DFT results

* RbSi [I41/acd]: hybrid DFT (HSE06) calculated E_gap 1.7 eV
* Cu1 S5 Sr2 Ti1 [Cmc2₁]: hybrid DFT (HSE06) calculated E_gap 0.0 eV